LDA predicts that an uncharged 180° domain wall in an SnS-type monolayer of SnGeTe2 (Ge and Te above, Sn and Te below) (started on a row with a lower metal, two walls per 6 cells) (remark: not checked against measurements; the wall may be at a saddle, and functionals differ widely) has a DW energy E_DW (negative if the striped state is preferred) of 14.97 meV/Å and a maximum polar displacement within a domain as a fraction of the single-domain value of 0.54.

r²SCAN+rVV10 predicts that a neutral 180° wall between polar domains in SnS-structured monolayer PbSnSe2 (top Sn–Se, bottom Pb–Se) (started between two rows, two walls per 10 cells) (remark: not checked against measurements; the wall may be at a saddle, and functionals differ widely) has a DW energy E_DW (negative if the striped state is preferred) of 15.23 meV/Å, a domain-wall width from the steepest row-to-row gradient of 9.3 Å and a maximum polar displacement within a domain as a fraction of the single-domain value of 0.96.

LDA predicts that an uncharged 180° domain wall in an SnS-type monolayer of Ge2STe (Ge and S above, Ge and Te below) (started on a row with a lower metal, two walls per 6 cells) (remark: not checked against measurements; the wall may be at a saddle, and functionals differ widely) has a DW energy E_DW (negative if the striped state is preferred) of 48.75 meV/Å and a maximum polar displacement within a domain as a fraction of the single-domain value of 0.88.

r²SCAN+rVV10 predicts that an uncharged 180° domain wall in an NbOI2-type monolayer of NbOClI (Cl and I on alternate bridges, with the metals paired across Cl) (started within a pair of chains, two walls per 4 cells) (remark: not checked against measurements; the wall may be at a saddle, and functionals differ widely) has a DW energy E_DW (negative if the striped state is preferred) of 0.95 meV/Å, a domain-wall width from the steepest row-to-row gradient of 3.1 Å and a maximum polar displacement within a domain as a fraction of the single-domain value of 1.

PBEsol predicts that an uncharged 180° domain wall in an SnS-type monolayer of GeSe (at +4% strain along the armchair axis with the other axis held, started on a row with an upper metal, two walls per 10 cells) (remark: not checked against measurements; the wall may be at a saddle, and functionals differ widely) has a DW energy E_DW (negative if the striped state is preferred) of 62.29 meV/Å, a domain-wall width from the steepest row-to-row gradient of 7.1 Å and a maximum polar displacement within a domain as a fraction of the single-domain value of 0.98.

LDA gives a neutral 180° wall between polar domains in SnS-structured monolayer PbGeS2 (top Ge–S, bottom Pb–S) (started on a row with a lower metal, two walls per 6 cells) (remark: not checked against measurements; the wall may be at a saddle, and functionals differ widely) a DW energy E_DW (negative if the striped state is preferred) of 40.02 meV/Å and a maximum polar displacement within a domain as a fraction of the single-domain value of 1.05.

r²SCAN+rVV10 predicts that an uncharged 180° wall between polar domains in SnS-structured monolayer GeTe (started on a row with an upper metal, two walls per 6 cells) (remark: not checked against measurements; the wall may be at a saddle, and functionals differ widely) has a DW energy E_DW (negative if the striped state is preferred) of 75.53 meV/Å and a maximum polar displacement within a domain as a fraction of the single-domain value of 0.71.